DFT results

Task: estimate the r2SCAN meta-GGA result for a Ga atom (bonded to 5 O; 3.97 Å from the defect) at an O vacancy holding two H (charge 0; as two H on metals; the missing O was bonded to 2 Ga and 1 Zn; nearest metals Ga at 1.7 Å, Ga at 1.9 Å, Zn at 2.0 Å, Zn at 3.0 Å and Ga at 3.1 Å) in amorphous Ga-Zn oxide (Ga:Zn = 2:1) (remark: such values missed their lab check; a learned potential made the glass).
Answer: quadrupole coupling C_Q of ⁷¹Ga 15.1 MHz and field-gradient asymmetry η 0.37

Q: What does r2SCAN meta-GGA give for a Ga atom (bonded to 4 O and 1 H; to 4 O without the defect; 1.76 Å from the defect) at an O vacancy with one H 2.2 Å away (charge -1; as H on metal; the missing O was bonded to 2 Ga and 1 Zn; the metals nearest to the vacant site are Ga at 1.4 Å, Ga at 1.6 Å, Zn at 2.4 Å, Ga at 2.7 Å and Zn at 3.1 Å) in amorphous gallium-zinc oxide (5:1 Ga:Zn) (remark: such values missed their lab check; a learned potential made the glass; metals trap two of the electrons)?
A: The quadrupole coupling C_Q of ⁷¹Ga is 24.4 MHz and the field-gradient asymmetry η is 0.07.